Simulation summary

With r2SCAN+rVV10, we obtain for a surface Ru atom (bonded to 9 Ru, and to S of the adsorbate; 0.1 Å above the adsorbate-free surface's top heavy atom; one of 2 alike) beside intact adsorbed MeSH on clean Ru(0001) surface (at a coverage of 0.99/nm²) (remark: at best metastable, as a reacted form is lower) a shortest Ru–Ru bond length of 2.62 Å, a longest Ru–Ru bond length of 2.76 Å and a Ru–S(ads) bond length of 2.31 Å.